β-Ga2O3 (C2/m), F on O's site next to a vacancy of Ga, charge -2, on the Ga site with 4 O at 1.84 to 1.87 Å, the Ga site with 4 O at 1.84 to 1.87 Å, the Ga site with 4 O at 1.84 to 1.87 Å and the O site with 3 Ga at 1.84 to 1.94 Å, atom: Ga with 6 O at 1.92 to 2.04 Å, part of the defect; r²SCAN; net Bader charge on Ga in the ground state 2.00 e
GaAs(100)-(2×2), ending in As dimers with one H each, surface Ga atom (bonded to 4 As; 1.6 Å below the surface's top heavy atom; one of 8 alike); r²SCAN on r²SCAN+rVV10 geometries; net Bader charge of the gallium atom in the ground state 0.68 e; q_Bader(Ga) with the core hole (hole charge included) 0.58 e
amorphous InGaZnO4 with 6.9 OH per nm², surface Ga atom (bonded to 3 O, and to O of the adsorbate; 1.0 Å below the adsorbate-free surface's top heavy atom) beside adsorbed atomic O, coverage 0.86 per nm²; r²SCAN on r²SCAN+rVV10 geometries (remark: one small patch, and a learned potential made the glass; the surface is metastable, as it has a lower form; a bond of the surface opens); net Bader charge of the gallium atom in the ground state 1.88 e; q_Bader(Ga) with the core hole (hole charge included) 2.27 e
wurtzite gallium nitride, N_{Ga} center, charge 0, atom: Ga with 4 N at 1.84 to 1.97 Å, 3.4 Å from the defect; r²SCAN; net Bader charge on Ga in the ground state 1.62 e; change in Ga Bader charge relative to the perfect crystal 0.01 e